Relaxed structures from a DFT study of SiCl4 adsorbed on Rh(100)

They can include metastable forms and reference structures, such as a clean host or a free molecule. Learned potentials proposed many of the starting structures, and made any amorphous part.

A slab (Cl4Rh80Si), relaxed in rev-vdW-DF2 with the first 48 atoms held:
85
Lattice="10.7803 0 0 0 10.7803 0 0 0 27.5" pbc="T T F"
Rh 0 0 6
Rh 2.695 0 6
Rh 5.39 0 6
Rh 8.085 0 6
Rh 0 2.695 6
Rh 2.695 2.695 6
Rh 5.39 2.695 6
Rh 8.085 2.695 6
Rh 0 5.39 6
Rh 2.695 5.39 6
Rh 5.39 5.39 6
Rh 8.085 5.39 6
Rh 0 8.085 6
Rh 2.695 8.085 6
Rh 5.39 8.085 6
Rh 8.085 8.085 6
Rh 1.347 1.347 7.906
Rh 4.043 1.347 7.906
Rh 6.738 1.347 7.906
Rh 9.433 1.347 7.906
Rh 1.347 4.043 7.906
Rh 4.043 4.043 7.906
Rh 6.738 4.043 7.906
Rh 9.433 4.043 7.906
Rh 1.347 6.738 7.906
Rh 4.043 6.738 7.906
Rh 6.738 6.738 7.906
Rh 9.433 6.738 7.906
Rh 1.347 9.433 7.906
Rh 4.043 9.433 7.906
Rh 6.738 9.433 7.906
Rh 9.433 9.433 7.906
Rh 0 0 9.811
Rh 2.695 0 9.811
Rh 5.39 0 9.811
Rh 8.085 0 9.811
Rh 0 2.695 9.811
Rh 2.695 2.695 9.811
Rh 5.39 2.695 9.811
Rh 8.085 2.695 9.811
Rh 0 5.39 9.811
Rh 2.695 5.39 9.811
Rh 5.39 5.39 9.811
Rh 8.085 5.39 9.811
Rh 0 8.085 9.811
Rh 2.695 8.085 9.811
Rh 5.39 8.085 9.811
Rh 8.085 8.085 9.811
Rh 4.033 1.346 11.744
Rh 6.735 1.345 11.724
Rh 9.437 1.35 11.733
Rh 1.346 4.033 11.744
Rh 4.043 4.043 11.73
Rh 6.741 4.046 11.726
Rh 9.439 4.037 11.739
Rh 1.345 6.735 11.724
Rh 4.046 6.741 11.726
Rh 6.74 6.74 11.73
Rh 9.429 6.734 11.728
Rh 1.349 9.437 11.733
Rh 4.037 9.439 11.739
Rh 6.734 9.429 11.729
Rh 9.431 9.431 11.725
Rh 1.353 1.353 11.753
Rh 5.407 2.696 13.544
Rh 8.073 2.693 13.548
Rh 2.696 5.407 13.544
Rh 2.693 8.073 13.548
Rh 10.757 10.757 13.539
Rh 5.404 0 13.554
Rh 8.081 0.001 13.55
Rh 2.707 2.707 13.593
Rh 10.764 2.703 13.617
Rh 0 5.404 13.554
Rh 5.39 5.39 13.554
Rh 8.085 5.389 13.557
Rh 0.001 8.082 13.55
Rh 5.389 8.085 13.556
Rh 8.086 8.086 13.556
Rh 2.703 10.763 13.616
Cl 10.695 2.325 16.241
Cl 2.303 10.705 16.243
Cl 3.155 3.16 16.306
Si 1.776 1.789 16.942
Cl 1.724 1.739 18.973

A slab (Cl4Rh80Si), relaxed in rev-vdW-DF2 with the first 48 atoms held:
85
Lattice="10.7803 0 0 0 10.7803 0 0 0 27.5" pbc="T T F"
Rh 0 0 6
Rh 2.695 0 6
Rh 5.39 0 6
Rh 8.085 0 6
Rh 0 2.695 6
Rh 2.695 2.695 6
Rh 5.39 2.695 6
Rh 8.085 2.695 6
Rh 0 5.39 6
Rh 2.695 5.39 6
Rh 5.39 5.39 6
Rh 8.085 5.39 6
Rh 0 8.085 6
Rh 2.695 8.085 6
Rh 5.39 8.085 6
Rh 8.085 8.085 6
Rh 1.347 1.347 7.906
Rh 4.043 1.347 7.906
Rh 6.738 1.347 7.906
Rh 9.433 1.347 7.906
Rh 1.347 4.043 7.906
Rh 4.043 4.043 7.906
Rh 6.738 4.043 7.906
Rh 9.433 4.043 7.906
Rh 1.347 6.738 7.906
Rh 4.043 6.738 7.906
Rh 6.738 6.738 7.906
Rh 9.433 6.738 7.906
Rh 1.347 9.433 7.906
Rh 4.043 9.433 7.906
Rh 6.738 9.433 7.906
Rh 9.433 9.433 7.906
Rh 0 0 9.811
Rh 2.695 0 9.811
Rh 5.39 0 9.811
Rh 8.085 0 9.811
Rh 0 2.695 9.811
Rh 2.695 2.695 9.811
Rh 5.39 2.695 9.811
Rh 8.085 2.695 9.811
Rh 0 5.39 9.811
Rh 2.695 5.39 9.811
Rh 5.39 5.39 9.811
Rh 8.085 5.39 9.811
Rh 0 8.085 9.811
Rh 2.695 8.085 9.811
Rh 5.39 8.085 9.811
Rh 8.085 8.085 9.811
Rh 1.351 1.348 11.729
Rh 4.043 1.344 11.73
Rh 6.734 1.348 11.729
Rh 9.433 1.352 11.726
Rh 1.344 4.043 11.736
Rh 4.043 4.039 11.726
Rh 6.741 4.043 11.736
Rh 1.341 6.735 11.738
Rh 4.043 6.741 11.725
Rh 6.744 6.735 11.738
Rh 1.349 9.432 11.73
Rh 4.043 9.436 11.73
Rh 6.736 9.432 11.73
Rh 9.433 9.429 11.728
Rh 9.433 4.054 11.753
Rh 9.433 6.729 11.752
Rh 8.087 0.002 13.549
Rh 10.778 0.002 13.549
Rh 2.711 5.39 13.543
Rh 5.374 5.39 13.543
Rh 2.694 -0.001 13.556
Rh 5.391 -0.001 13.556
Rh 0.001 2.678 13.551
Rh 2.696 2.695 13.556
Rh 5.39 2.695 13.556
Rh 8.084 2.678 13.551
Rh 0.018 5.391 13.619
Rh 8.067 5.391 13.619
Rh 0.009 8.103 13.556
Rh 2.699 8.084 13.555
Rh 5.387 8.084 13.555
Rh 8.076 8.103 13.556
Cl 0.325 5.236 16.229
Cl 7.763 5.24 16.229
Cl 9.438 8.114 16.659
Si 9.435 6.121 17.051
Cl 9.434 5.784 19.054

A slab (Cl4Rh80Si), relaxed in rev-vdW-DF2 with the first 48 atoms held:
85
Lattice="10.7803 0 0 0 10.7803 0 0 0 27.5" pbc="T T F"
Rh 0 0 6
Rh 2.695 0 6
Rh 5.39 0 6
Rh 8.085 0 6
Rh 0 2.695 6
Rh 2.695 2.695 6
Rh 5.39 2.695 6
Rh 8.085 2.695 6
Rh 0 5.39 6
Rh 2.695 5.39 6
Rh 5.39 5.39 6
Rh 8.085 5.39 6
Rh 0 8.085 6
Rh 2.695 8.085 6
Rh 5.39 8.085 6
Rh 8.085 8.085 6
Rh 1.347 1.347 7.906
Rh 4.043 1.347 7.906
Rh 6.738 1.347 7.906
Rh 9.433 1.347 7.906
Rh 1.347 4.043 7.906
Rh 4.043 4.043 7.906
Rh 6.738 4.043 7.906
Rh 9.433 4.043 7.906
Rh 1.347 6.738 7.906
Rh 4.043 6.738 7.906
Rh 6.738 6.738 7.906
Rh 9.433 6.738 7.906
Rh 1.347 9.433 7.906
Rh 4.043 9.433 7.906
Rh 6.738 9.433 7.906
Rh 9.433 9.433 7.906
Rh 0 0 9.811
Rh 2.695 0 9.811
Rh 5.39 0 9.811
Rh 8.085 0 9.811
Rh 0 2.695 9.811
Rh 2.695 2.695 9.811
Rh 5.39 2.695 9.811
Rh 8.085 2.695 9.811
Rh 0 5.39 9.811
Rh 2.695 5.39 9.811
Rh 5.39 5.39 9.811
Rh 8.085 5.39 9.811
Rh 0 8.085 9.811
Rh 2.695 8.085 9.811
Rh 5.39 8.085 9.811
Rh 8.085 8.085 9.811
Rh 1.349 1.338 11.745
Rh 4.036 1.343 11.739
Rh 9.432 1.349 11.73
Rh 6.734 1.352 11.726
Rh 1.349 4.04 11.724
Rh 4.046 4.04 11.729
Rh 6.736 4.045 11.73
Rh 9.428 4.046 11.727
Rh 1.345 6.742 11.732
Rh 4.045 6.735 11.726
Rh 6.741 6.734 11.729
Rh 9.437 6.744 11.738
Rh 4.038 9.434 11.732
Rh 6.74 9.431 11.724
Rh 9.442 9.432 11.745
Rh 1.342 9.439 11.754
Rh 8.067 0 13.544
Rh -0.001 2.713 13.544
Rh 0.001 5.379 13.547
Rh 2.717 8.062 13.54
Rh 5.402 10.778 13.547
Rh 2.712 0.008 13.614
Rh 10.767 0.012 13.596
Rh 2.695 2.709 13.555
Rh 5.39 2.694 13.556
Rh 8.085 2.695 13.554
Rh 2.693 5.387 13.55
Rh 5.389 5.391 13.556
Rh 8.086 5.39 13.557
Rh 5.393 8.086 13.55
Rh 8.071 8.085 13.554
Rh 10.772 8.068 13.613
Cl 10.326 0.47 16.295
Cl 0.367 8.009 16.257
Cl 2.776 10.386 16.25
Si 0.909 9.87 16.947
Cl 0.949 9.836 18.979

A slab (Cl4Rh80Si), relaxed in rev-vdW-DF2 with the first 48 atoms held:
85
Lattice="10.7803 0 0 0 10.7803 0 0 0 27.5" pbc="T T F"
Rh 0 0 6
Rh 2.695 0 6
Rh 5.39 0 6
Rh 8.085 0 6
Rh 0 2.695 6
Rh 2.695 2.695 6
Rh 5.39 2.695 6
Rh 8.085 2.695 6
Rh 0 5.39 6
Rh 2.695 5.39 6
Rh 5.39 5.39 6
Rh 8.085 5.39 6
Rh 0 8.085 6
Rh 2.695 8.085 6
Rh 5.39 8.085 6
Rh 8.085 8.085 6
Rh 1.347 1.347 7.906
Rh 4.043 1.347 7.906
Rh 6.738 1.347 7.906
Rh 9.433 1.347 7.906
Rh 1.347 4.043 7.906
Rh 4.043 4.043 7.906
Rh 6.738 4.043 7.906
Rh 9.433 4.043 7.906
Rh 1.347 6.738 7.906
Rh 4.043 6.738 7.906
Rh 6.738 6.738 7.906
Rh 9.433 6.738 7.906
Rh 1.347 9.433 7.906
Rh 4.043 9.433 7.906
Rh 6.738 9.433 7.906
Rh 9.433 9.433 7.906
Rh 0 0 9.811
Rh 2.695 0 9.811
Rh 5.39 0 9.811
Rh 8.085 0 9.811
Rh 0 2.695 9.811
Rh 2.695 2.695 9.811
Rh 5.39 2.695 9.811
Rh 8.085 2.695 9.811
Rh 0 5.39 9.811
Rh 2.695 5.39 9.811
Rh 5.39 5.39 9.811
Rh 8.085 5.39 9.811
Rh 0 8.085 9.811
Rh 2.695 8.085 9.811
Rh 5.39 8.085 9.811
Rh 8.085 8.085 9.811
Rh 1.346 1.349 11.73
Rh 6.739 1.348 11.73
Rh 9.433 1.344 11.73
Rh 4.043 1.351 11.728
Rh 1.354 4.045 11.738
Rh 6.731 4.045 11.738
Rh 9.433 4.039 11.725
Rh 1.351 6.737 11.736
Rh 6.734 6.737 11.736
Rh 9.433 6.742 11.726
Rh 1.344 9.433 11.729
Rh 4.043 9.428 11.726
Rh 6.741 9.433 11.729
Rh 9.433 9.436 11.73
Rh 4.043 4.052 11.752
Rh 4.043 6.726 11.753
Rh 8.101 5.39 13.543
Rh 10.764 5.39 13.543
Rh 2.697 10.779 13.549
Rh 5.388 10.779 13.55
Rh 0.001 0 13.556
Rh 8.084 0.001 13.556
Rh 2.686 2.677 13.556
Rh 5.399 2.677 13.555
Rh 8.089 2.696 13.555
Rh 10.777 2.696 13.555
Rh 2.677 5.389 13.618
Rh 5.409 5.39 13.618
Rh -0.001 8.085 13.556
Rh 2.694 8.102 13.551
Rh 5.391 8.102 13.551
Rh 8.086 8.085 13.556
Cl 2.366 5.537 16.231
Cl 5.707 5.52 16.235
Cl 4.019 2.653 16.659
Si 4.031 4.645 17.056
Cl 4.03 4.977 19.06

A slab (Cl4Rh80Si), relaxed in rev-vdW-DF2 with the first 48 atoms held:
85
Lattice="10.7803 0 0 0 10.7803 0 0 0 27.5" pbc="T T F"
Rh 0 0 6
Rh 2.695 0 6
Rh 5.39 0 6
Rh 8.085 0 6
Rh 0 2.695 6
Rh 2.695 2.695 6
Rh 5.39 2.695 6
Rh 8.085 2.695 6
Rh 0 5.39 6
Rh 2.695 5.39 6
Rh 5.39 5.39 6
Rh 8.085 5.39 6
Rh 0 8.085 6
Rh 2.695 8.085 6
Rh 5.39 8.085 6
Rh 8.085 8.085 6
Rh 1.347 1.347 7.906
Rh 4.043 1.347 7.906
Rh 6.738 1.347 7.906
Rh 9.433 1.347 7.906
Rh 1.347 4.043 7.906
Rh 4.043 4.043 7.906
Rh 6.738 4.043 7.906
Rh 9.433 4.043 7.906
Rh 1.347 6.738 7.906
Rh 4.043 6.738 7.906
Rh 6.738 6.738 7.906
Rh 9.433 6.738 7.906
Rh 1.347 9.433 7.906
Rh 4.043 9.433 7.906
Rh 6.738 9.433 7.906
Rh 9.433 9.433 7.906
Rh 0 0 9.811
Rh 2.695 0 9.811
Rh 5.39 0 9.811
Rh 8.085 0 9.811
Rh 0 2.695 9.811
Rh 2.695 2.695 9.811
Rh 5.39 2.695 9.811
Rh 8.085 2.695 9.811
Rh 0 5.39 9.811
Rh 2.695 5.39 9.811
Rh 5.39 5.39 9.811
Rh 8.085 5.39 9.811
Rh 0 8.085 9.811
Rh 2.695 8.085 9.811
Rh 5.39 8.085 9.811
Rh 8.085 8.085 9.811
Rh 6.739 1.347 11.73
Rh 9.436 1.344 11.726
Rh 1.354 1.353 11.739
Rh 4.041 1.357 11.745
Rh 1.352 4.041 11.732
Rh 6.728 4.045 11.745
Rh 9.43 4.045 11.724
Rh 1.345 6.74 11.725
Rh 4.045 6.733 11.732
Rh 6.733 6.731 11.739
Rh 9.429 6.742 11.729
Rh 1.344 9.436 11.729
Rh 4.04 9.435 11.724
Rh 6.742 9.43 11.726
Rh 9.435 9.431 11.73
Rh 4.048 4.037 11.754
Rh 8.103 2.695 13.544
Rh 10.768 2.697 13.547
Rh 2.672 5.413 13.539
Rh 5.388 8.098 13.547
Rh 5.391 10.763 13.544
Rh -0.001 0.001 13.557
Rh 8.085 0 13.554
Rh 2.678 2.688 13.616
Rh 5.403 2.683 13.595
Rh 5.398 5.407 13.615
Rh 8.099 5.39 13.554
Rh 10.777 5.389 13.55
Rh 0.001 8.085 13.556
Rh 2.696 8.089 13.55
Rh 8.084 8.086 13.557
Rh 2.695 10.767 13.554
Cl 2.615 3.077 16.247
Cl 4.999 5.481 16.243
Cl 5.856 2.248 16.299
Si 4.477 3.616 16.942
Cl 4.434 3.662 18.973
